Computed values

CaMgPb₂P₄ [I4̄], 1 + 1 superlattice; rSCAN; E_f -0.27 eV per atom
Rb2CuAuC4 [P4/mmm], 1 + 1 superlattice; TASK; conduction-band effective mass 0.44 m_e
HfZrSSe₃ [Pm]; SevenNet-0+D3(BJ) (machine-learned potential); E_f -1.43 eV per atom
MgGeSb₂ [I4̄2d]; r2SCAN; cell volume per atom 31.4 A^3/atom
Zn₃Ir₃Co₂ [Pmmm], 1 + 1 superlattice; PBEsol; near-Fermi-level density of states (DOS, window half-width ≈ 0.4 eV) 1.228 states/eV per atom; spin polarisation of the electronic states near the Fermi level -38.93 %; largest local magnetic moment (spin contribution) 1.446 Bohr magnetons
Mg₂C₃ [C2/m]; r2SCAN; cell volume per atom 10.8 A^3/atom
2H-SiC [P63mc]; GFN1-xTB (tight binding); bulk modulus B 203 GPa; vs experimental value: SiC (β (cubic), F-43m): bulk modulus = 224 GPa
BaSrCaSnO [Pmmm], 3 + 3 superlattice; HSE06; calculated E_gap 0.00 eV
AgAuIn₄ [P4/nbm], 1 + 1 superlattice; r2SCAN; cell volume per atom 22.3 A^3/atom
CuInBr4 [I-4]; DSH; calculated E_gap 4.63 eV
NbWC2 [Pmc21], 4 + 4 superlattice; PBEsol; near-Fermi-level density of states (DOS, window half-width ≈ 0.4 eV) 0.508 states/eV per atom
ZnSiO3 [R3c]; r2SCANh; onset of the high-absorption region (α ≥ 10/μm) 7.055 eV; R at 589 nm 8.787 %; optical constant n at 589 nm 1.843; extinction coefficient k at 589 nm 0.000; optical constant n at 193 nm 2.139; extinction coefficient k at 193 nm 0.059; vs experimental value: ZnSiO3 (amorphous): refractive index = 1.65 (at 589 nm)